DFT results

With RPBE on r2SCAN+rVV10 geometries, we obtain for a shorted capacitor of polar (Pca21) Hf0.5Zr0.5O2 (001) between Ti-ended TiN(111) electrodes (8 cation planes thick, ordered alloy, rock-salt TiN strained to fit the film, abrupt single-domain model, polarization counted from cubic fluorite) (remark: the same calculation in r2SCAN+rVV10 missed its lab check; includes any change in the interface's bonding) an n-type Schottky barrier for P away from the electrode relative to P toward it of 0.30 eV.